Simulation summary

## monoclinic SiGe (Cm), neutral missing Si atom (VSi) (site 2 of 6), 36-atom supercell
PBE results
average nearest-neighbor outward relaxation at the defect site: -0.597 Å
greatest distance moved by any host atom: 2.267 Å

## trigonal HfMoCN (P3m1), neutral missing Mo atom (VMo), 36-atom supercell
LDA results
average nearest-neighbor outward relaxation at the defect site: 0.187 Å
greatest distance moved by any host atom: 0.671 Å

## trigonal PtSeTe (P3m1), neutral Pt antisite on the Te site (PtTe), 27-atom supercell
rev-vdW-DF2 results
average nearest-neighbor outward relaxation at the defect site: -0.152 Å
greatest distance moved by any host atom: 0.365 Å

## trigonal LiAgCl2 (P3m1), neutral Cl antisite on the Li site (ClLi), 36-atom supercell
PBE results
average nearest-neighbor outward relaxation at the defect site: 0.283 Å
greatest distance moved by any host atom: 1.087 Å